Computed values

formula; symmetry; case; method; result; expt.
Na8MnAs4; Fd-3m; -; GGA-PBE; lattice constant a 13.75 Å; -
graphite (C); P63/mmc; -; rVV10; "lattice constant a 2.470 Å; density 2.242 g/cm³; mean distance to the nearest neighbour 1.426 Å; shortest distance from C to its first shell of neighbours 1.426 Å; longest distance from C to its first shell of neighbours 1.426 Å"; a = 2.46, c = 6.74 Å (graphite), density 3.52 g/cm³ (hexagonal diamond (lonsdaleite, 2H), theoretical density from lattice constants)
hcp Rh; P63/mmc; -; r²SCAN; "lattice constant a 2.707 Å; lattice constant c 4.354 Å; density 12.37 g/cm³; mean distance to the nearest neighbour 2.680 Å; shortest distance from Rh to its first shell of neighbours 2.680 Å; longest distance from Rh to its first shell of neighbours 2.707 Å"; Rh (fcc, Fm-3m): density 12.45 g/cm³
Ta2Si4C5; R-3m, rhombohedral; at p = 4.5 GPa; rVV10; "lattice constant a 3.077 Å; lattice constant c 45.34 Å; density 7.161 g/cm³; mean distance to the nearest neighbour 1.958 Å; shortest distance from Si to its first shell of neighbours 1.851 Å; longest distance from Si to its first shell of neighbours 1.930 Å"; -